DFT results

a lone In adatom at a step of Ta(110) whose edge runs along a close-packed row was studied in RPBE (remark: the same calculation in r2SCAN+rVV10 missed its lab check on metal adatoms), where its adatom adsorption energy at the lower step edge, referenced to the isolated atom (negative if bound) equals -2.973 eV.
Within PBEsol (partly with r2SCAN force constants) + T-matrix and Boltzmann transport, Gd on In's site in bixbyite In2O3 (Ia-3) (C2-symmetric In site, neutral) (remark: the same calculation in r2SCAN missed its lab check) is found to have a defect concentration for a 10% reduction in lattice thermal conductivity at room temperature of 2.1e+20 cm^-3.
Within TASK on r2SCAN geometries, 1.56 at.% Mg-substituted Ge (Fd-3m, impurity density 6.8×10²⁰ cm⁻³) (neutral dopants in a periodic supercell, undoped r2SCAN lattice parameters, without SOC, CBM taken at L) (remark: not checked against measurements) is found to have an E_VBM − EF (pristine host, rigid bands, equal hole concentration) of 0.543 eV and a DOS at the Fermi level in the rigid-band approximation (undoped host, same hole density) of 4.4e+21 per eV per cm³.
A C atom (bonded to 3 H and Si; one of 2 alike) of intact adsorbed SiMe2Cl2 on bare NiSi(010), in the setting Pnma, whose b is the shortest axis (coverage 0.89 per nm²) was studied in r2SCAN ΔSCF on r2SCAN+rVV10 geometries (remark: not checked against measurements; the thin slab distorts; the surface is metastable, as it has a lower form; at best metastable, as a reacted form is lower), where its initial-state part of the C 1s shift (relative to C bonded to 3 H and Si in gaseous SiMe2Cl2, after adding the adsorbate-free surface's work function) equals 0.88 eV.
Within r2SCAN ΔSCF on r2SCAN+rVV10 geometries, a C atom (bonded to 3 H and O; one of 3 alike) of intact adsorbed Si(nPr)(OMe)3 on Ru(0001)-(2×2) with 0.25 ML of O in hcp sites (areal coverage of 0.57 per square nanometer) (remark: its lab check passed, but had no case like this) is found to have a C 1s core-level binding energy (CLBE, Fermi-level reference, aligned to one measured peak) of 286.27 eV.
*Hf(NH)Cl₂ → *HfNCl₂ + *H on the Hf/N-terminated HfN(100) facet was studied in rev-vdW-DF2 (remark: this method puts whole depositions too far uphill), where its surface reaction energy ΔE, each adsorbate in its own cell equals 0.00 eV.
Within rev-vdW-DF2, the band of the Si-O stretch of OH bonded to Si (mixed with the bend of OH bonded to Si; motion of the slab's own bonds; the lower in wavenumber of 2 such; 3 modes per cell) at the reacting site before the step Sn-O-H* + HfCl4 → Sn-O-HfCl3* + HCl (earlier: SnCl4 binds at O-H and loses Cl as HCl, then H2O replaces the grafted group's Cl with OH, releasing HCl (three times)) on α-cristobalite SiO2(101) with 4.9 single silanols per nm² (1.6 nm² cell) (remark: such values missed their lab check in r2SCAN+rVV10) is found to have an intensity-weighted average harmonic wavenumber of 889 cm^-1.
Within HSE, an aluminum substitutional on zirconium paired with a titanium substitutional on hafnium (AlZr–TiHf) in ordered Hf₀.₅Zr₀.₅O₂ (No. 7) (ordered phase of the alloy, minimum-energy defect configuration at each q) (remark: not checked against measurements) is found to have a relaxation volume at charge -2, Fermi level at the top of the valence band of -0.5 Å^3 and a ΔV_rel (q = -2, EF = EC) of -4.0 Å^3.
Within DD-PBE0 on HSE06 geometries, P on Ge's site next to Y on Ge's site in alpha-quartz GeO2 (P3121) (charge +1, spin 1/2, about C1 symmetry) (remark: a lower, rearranged state exists) is found to have a combined contribution of all germanium atoms to the net spin magnetisation of -0.01 electrons, a combined contribution of all oxygen atoms to the net spin magnetisation of 1.01 electrons, a combined contribution of all phosphorus atoms to the net spin magnetisation of 0.00 electrons and a combined contribution of all yttrium atoms to the net spin magnetisation of -0.01 electrons.
An O atom (bonded to 2 In, 1 Ga and 1 Zn; 3.53 Å from the defect) at an O vacancy holding one H (charge -1; as H on metal; the missing O was bonded to 3 In and 1 Ga; nearest metals In at 2.0 Å, Ga at 2.1 Å, In at 2.2 Å, In at 2.2 Å and Zn at 3.3 Å) in non-crystalline In–Ga–Zn oxide with [In]:[Ga]:[Zn] = 3:1:2 was studied in r²SCAN (remark: such values missed their lab check; a learned potential made the glass; it may ionize in a larger cell; metals trap two of the electrons, and in HSE06 such forms are almost never as stable as charge +1), where its nuclear quadrupole coupling constant C_Q of ¹⁷O equals -1.19 MHz and its η (EFG) equals 0.88.
Within r2SCAN+rVV10 with HSE06 band edges + a hydrogenic model with r2SCAN's band mass, a chlorine substitutional on selenium (ClSe) in rock-salt PbSe (remark: spin-orbit coupling matters here, and is left out; this method missed its lab check) is found to have a transition level ε(+1/0) measured from the VBM of 0.72 eV and a transition level ε(+1/0) measured down from the CBM of 0.00 eV.
Within HSE, a strontium substitutional on gallium (SrGa) in β-Ga₂O₃ (No. 12) (charge +2, spin 3/2, on the Ga site with 6 O at a mean 2.00 Å, about Cs symmetry, nucleus: Ga with 4 O at 1.81 to 1.87 Å, 3.89 Å from the atom with the most spin, mean of 2 alike) (remark: a lower, rearranged state exists; a state with opposed spins is lower; the ground state is unsure; the sign means little, as η is near 1) is found to have a nuclear quadrupole coupling constant (NQCC) of gallium-69 of -31.0 MHz and a quadrupole asymmetry parameter of 0.93.
An O atom (bonded to C and Si, and to Hf of the surface; one of 3 alike) of intact adsorbed Si(OEt)4 on pristine monoclinic HfO₂(1̄11) (areal coverage of 0.76 per square nanometer) was studied in r2SCAN ΔSCF on r2SCAN+rVV10 geometries (remark: its lab check passed, but had no case like this), where its EB(O 1s) (adsorbate-free surface E_vac = 0, calibrated to one experimental line) equals 537.83 eV, its XPS chemical shift of O 1s from the substrate component equals 2.34 eV, its O 1s core-level shift excluding final-state screening, relative to the same line of the substrate equals 1.39 eV and its O 1s final-state shift vs. the substrate line equals 0.95 eV.
A Ga atom (in C4H10Ga; bonded to 2 C, and to Ge of the surface) of reacted GaEt3 (split into C4H10Ga (on Ge) and C2H5 (on Si)) on adsorbate-free (100) surface of Si₀.₅Ge₀.₅ with p(2×2)-ordered tilted dimers (areal coverage of 0.82 per square nanometer) was studied in PBEsol ΔSCF on r2SCAN+rVV10 geometries (remark: not checked against measurements; one random arrangement of the alloy; other products may be lower), where its ΔBE Ga 2p3/2 vs. isolated GaEt3 molecule (Ga bonded to 3 C) equals -0.95 eV.
a Si dangling bond with N, N, O back bonds plus an extra CH₃, near the interface of Si₄O₅N₂ and Si(001) (within non-crystalline Si₄O₅N₂, 1.9 Å from interface no. 1) was studied in HSE (remark: one site in one model; the site was built around H, so may be tight; a lower structure may be missing; not checked against measurements), where its energy released on binding a free CH₃ radical (positive if bound), charge 0 throughout equals 3.63 eV, its binding energy relative to the gas-phase CH₃ radical (positive when bound), Fermi energy at the VBM of Si equals 2.50 eV, its binding energy of CH₃ relative to the free radical (positive = bound), Fermi energy at the Si gap centre equals 3.06 eV and its ΔEb (positive if bound) vs. free •CH₃, EF = Ec of Si equals 3.63 eV.
Within ωB97M-V/SMD//B3LYP-D4, the aqueous cleavage of the Zr-O bond of Zr(OH)3-OZr(OH)3 (a cluster model of ZrO2) by H3PO4 (4 further explicit waters, etchant at 1 mol/L, a path on which the metal first binds the new group) (remark: this method missed its lab check; in ωB97M-V/SMD it lies below a neighboring minimum, so is no barrier from that side; includes the metal's uptake of water; the metal may hold too few waters; forms with a further bridge, which can be much lower, were left out) is found to have a ΔG‡(TS2, H transfer) measured from the separated reactants at 25 °C of -108.8 kJ/mol.
Within HISS, V_O defect in amorphous In-W oxide, In/W = 14/1 (per-site values, averaged) (remark: a learned potential made the glass; leaves out levels buried in the valence band, so may be too shallow; some of its traps are shallow in r2SCAN, and may ionise in a larger cell) is found to have a filled KS defect level referenced to the conduction-band minimum, charge 0 of -1.31 eV.
Within harmonic transition-state theory on rev-vdW-DF2, the elementary step *SiH₂I₂ → *SiH₂I + *I on tetragonal-phase MoSi₂(110) with mixed Mo/Si termination (remark: this method missed its lab check on barriers; it probably has a faster way to split; further bonds break past the saddle) is found to have a log10 kf(200 °C) in s⁻¹ of 10.6, a log10 kf(300 °C) in s⁻¹ of 11.0, a log10 kf(400 °C) in s⁻¹ of 11.2, a 300 °C reverse rate constant per site at unit coverages, log10(k/s⁻¹) of 10.8 and a log10 of the fraction of gas-phase collisions with the surface that lead to reaction at 300 °C of 0.0.
the reaction NH3* + Cl* → NH2* + HCl* on Si/Ti-terminated C54-TiSi2(131) (axes a < b < c) was studied in r2SCAN+rVV10//rev-vdW-DF2 (remark: the same calculation in rev-vdW-DF2 missed its lab check; freeing the products takes more than this barrier; a reactant or product has no intact minimum), where its activation barrier with respect to the separately adsorbed reactants equals 2.34 eV.
An O atom (bonded to 1 In and 2 Ga; 2.69 Å from the defect) at interstitial H (charge +1; as a hydroxyl; nearest metals Ga at 2.4 Å, In at 2.8 Å, Ga at 2.8 Å, Ga at 3.0 Å and In at 3.1 Å) in non-crystalline In–Ga–Zn oxide with [In]:[Ga]:[Zn] = 1:4:1 was studied in r²SCAN (remark: such values missed their lab check; a learned potential made the glass), where its nuclear quadrupole coupling constant C_Q of ¹⁷O equals -4.48 MHz and its η (EFG) equals 0.58.
Within LAK on r2SCAN geometries, an O atom (neighbours In at 2.02 Å (which has 5 O), In at 2.11 Å (6 O), In at 2.12 Å (6 O); 2.58 Å from the defect) at interstitial H (charge -1; as H on metal; nearest metals In at 1.8 Å, In at 2.1 Å, In at 2.4 Å, Zn at 3.0 Å and Zn at 3.1 Å) in a-In-Zn-O (cation ratio In:Zn = 2:1) (remark: such values missed their lab check; a learned potential made the glass; usually not the lowest form at this charge) is found to have a nuclear quadrupole coupling constant C_Q of ¹⁷O of 4.13 MHz and a η (EFG) of 0.41.
Within HSE06 on r2SCAN geometries, substitutional Ge on the Si site at the C core of the basal 90° Shockley partial dislocation in CSi (No. 186) (4H polytype, Burgers vector 1/3⟨1-100⟩, line along ⟨11-20⟩, glide plane (0001), core structure: glide set, with the double-period reconstruction, one defect per 12.3 Å of line) (remark: the same calculation in r2SCAN missed its lab check in Si) is found to have a binding energy to the dislocation in charge state 0 (positive = attractive) of 0.28 eV.
Within HSE06 + one-dimensional multiphonon theory, a vanadium substitutional on zirconium in monoclinic O₂Zr (μ_tot(q = 0) = 1 μB, μ_tot(q = -1) = 2 μB) (remark: the carrier changes its orbital on the way; from an extrapolated curve; such values missed their lab check badly, and real capture can be far faster) is found to have a direct NMP electron capture cross section, 300 K, charge state 0 of 4.9e-18 cm², a direct NMP electron capture cross section, 150 K, charge state 0 of 1.6e-18 cm², a direct NMP electron capture cross section, 450 K, charge state 0 of 1.7e-17 cm², a direct multiphonon electron capture coefficient at room temperature for the defect in charge state 0 of 3.3e-11 cm³/s and a local Arrhenius activation energy of the electron-capture cross-section σn at about 300 K, trap charge 0 before capture of 0.07 eV.
Technetium on a lattice site (TcGe) in diamond-cubic Ge (No. 227) (lowest formation energy configuration for each q) was studied in HSE, where its relaxation volume at charge -1, Fermi level at the top of the valence band equals -1.3 Å^3, its ΔV_rel (q = -1, EF = EC) equals -9.4 Å^3, its change in formation energy per unit tensile biaxial strain in the (001) plane for charge state -1 with the Fermi level at the valence band maximum equals 8 meV/% and its strain coefficient of the formation energy for uniaxial stress along [110], tension positive, charge state q = -1, EF = VBM equals 4 meV/%.
the reaction NbBr5* + Si* → NbBr4* + SiBr* on Si-terminated NbSi2(10-12) precovered with 13.7 Si per nm² (1.53 nm² cell) was studied in optB88-vdW//rev-vdW-DF2 (remark: the same calculation in rev-vdW-DF2 missed its lab check on clean surfaces' barriers; the layer has a lower arrangement that the search missed; the surface itself rearranges), where its TS energy shift, covered minus clean surface, gas-referenced equals 1.03 eV.
Si at the coincidence interface of Rh(111) with Ti(0001) (substituting on the most open Rh site, one solute atom per 1.00 nm², matched at 16:13 surface cells, rotated by 13.9°, Ti strained by 1.6% and 1.6%) was studied in r²SCAN (remark: not checked against measurements; an idealized interface, with no sites tried inside the Ti; a lower structure may exist), where its segregation energy from substitutional solution in bulk rhodium (negative when the solute is bound) equals 0.53 eV.
Within r²SCAN, an In vacancy near the interface of Al2O3 on As-terminated In0.5Ga0.5As(001) (8.4 Å into the In0.5Ga0.5As from interface 2, the lower As-terminated (001) face of In0.5Ga0.5As against Al2O3, at a site bonded to 4 As, Fermi level at the VBM of In0.5Ga0.5As, against tetragonal In) (remark: one site in one model; not checked against measurements) is found to have a defect formation energy E_f for q = -2 of 3.58 eV and a defect formation energy E_f for q = -3 of 3.99 eV.
Within r2SCAN with HSE06 band edges, the ruthenium interstitial (Ruᵢ) in ordered AlSb₀.₁₂₅As₀.₈₇₅ (No. 216) (ordered alloy, elemental reference states for all atomic chemical potentials) (remark: a lower state may be missing; not checked against measurements) is found to have a formation energy with the Fermi level at midgap of 2.07 eV and a q minimizing the formation energy E_f(q) at EF = Eg/2 above the VBM of 1 e.
An O atom (neighbours Ga at 1.75 Å (which has 3 O), Zn at 1.89 Å (4 O), Zn at 1.91 Å (4 O); 3.47 Å from the defect) at an O vacancy (charge +2; the missing O was bonded to 2 Ga and 1 Zn; nearest metals Zn at 2.0 Å, Ga at 2.2 Å, Ga at 2.9 Å, Zn at 3.3 Å and Ga at 3.5 Å) in a-Ga-Zn-O (cation ratio Ga:Zn = 1:1) (spectrum broadened by 1 eV, photon energies calibrated using the experimental ZnO peak) was studied in LAK with a full core hole on r2SCAN geometries (remark: not checked against measurements; a learned potential made the glass), where its O K-edge absorption cross section at the 1st of 4 peaks equals 0.37 Mb, its σ_peak (O K-edge, 2nd of 4 peaks) equals 1.21 Mb, its O K-edge XANES peak cross-section (peak 3 of 4) equals 0.75 Mb and its O K-edge XAS peak cross-section (peak 4 of 4) equals 0.49 Mb.
Within PBEsol ΔSCF on r2SCAN+rVV10 geometries, an S atom (in a molecule with no bond to the surface; bonded to H and C; accepting an H bond from O, donating an H bond to O) of intact adsorbed PhSH on hydroxylated α-Al₂O₃(0001) (15.3 bridging OH/nm²) (areal coverage of 0.73 per square nanometer) (remark: its lab check passed, but had no case like this) is found to have an EB(S 2p3/2) (adsorbate-free surface E_vac = 0, calibrated to one experimental line) of 167.89 eV.
the Mg-decorated coherent Rh(111)/Ru(0001) interface (one impurity atom per 0.75 nm², near-coincidence match of 1:1 surface cells, in-plane rotation 0°, misfit accommodated by straining the ruthenium -0.6% and -0.6%) was studied in r²SCAN (remark: not checked against measurements; an idealized interface, with no sites tried inside the Ru; the host has moments that may be an artifact; the conductor would break within itself first), where its E_seg^FS, solute from a bulk substitutional site in Rh to the Rh fracture surface (negative = binding) equals -0.65 eV.
Ni randomly substituted for Al in AlNi₃ (No. 221) (defect site fraction 5.8/100 overall, 23% on Al sites, spin-polarized with FM initial guess) was studied in r2SCAN on PBEsol geometries (remark: any ferromagnetism of this host is weak, and may not be real; this functional tends to overestimate metals' moments), where its Fermi-level DOS per atom equals 0.73 states/(eV atom).